rhombohedral Ga5As4Sb (space group R3m), at 6 GPa by BEEF-vdW -> lowest Γ-point phonon frequency excluding acoustic modes (imaginary reported as negative) 35.12 cm^-1
tetragonal Ag2CuSn (space group P4/mmm) by PET-OMat-S (machine-learned potential) (remark: without LO-TO splitting) -> highest Γ-point phonon frequency 151 cm^-1
hexagonal HfZrB4 (space group P6/mmm) by revTPSS -> formation energy from the elements -1.1 eV atom⁻¹
ScAgGa (space group P-6m2) by HISS -> lowest Γ-point phonon frequency excluding acoustic modes (imaginary reported as negative) 96.46 cm^-1
RuWO5 (space group I4mm) by r2SCAN meta-GGA -> electronic density of states near the Fermi level (within about 0.2 eV) 0.360 states/eV per atom, spin polarization near EF -40.78 %, largest single-site spin moment (m_max) 0.916 μ_B
rhombohedral Cs2Na2HgAs2 (space group R-3m) by r2SCAN meta-GGA -> average electron effective mass 0.30 m_0
orthorhombic Nb5Mo3 (space group Cmmm) by SevenNet-0 (machine-learned potential) -> volume 17 Å^3/atom
monoclinic ScBiO4 (space group P2/c) by PET-OMat-S+D3(BJ) (machine-learned potential) -> bulk modulus K 140 GPa
Sc2InAl3N6 (space group P-3m1) by r2SCAN meta-GGA -> average electron effective mass 0.51 m_0
orthorhombic Sc2HfSe4 (space group Cmmm), in the Sc2HfS4 lattice by r2SCAN meta-GGA -> lowest Γ-point phonon frequency excluding acoustic modes (imaginary reported as negative) 87.21 cm^-1
orthorhombic Sb2S3, +2% [001] uniaxial strain by r2SCAN+D3(BJ) -> lowest Γ-point phonon frequency excluding acoustic modes (imaginary reported as negative) 23.96 cm^-1
tetragonal CdCuOS (space group P4/nmm), (100)-plane biaxial strain: +1.5% by SevenNet-0 (machine-learned potential) -> lowest Γ-point phonon frequency excluding acoustic modes (imaginary reported as negative) 35.69 cm^-1
rhombohedral RhNiSi4 (space group R-3m) by r2SCAN meta-GGA -> basal-plane resistivity due to electron-phonon scattering at 300 K 12.47 μΩ·cm, c-axis electron-phonon resistivity at 300 K 16.02 μΩ·cm, electron-phonon coupling constant λ 0.321, electronic MFP λe (T = 300 K) 14.16 nm
rhombohedral Hf2Zr3Rh (space group R-3m) by DFT (PBEsol) -> room-temperature resistivity 72 μΩ·cm
SrMgOTe (space group P63mc) by HISS -> Debye temperature derived from elastic moduli 278.7 K
tetragonal BaMn2P2O (space group P4/mmm) by AM05+U+SOC -> total magnetic moment per atom 0.0 μB/atom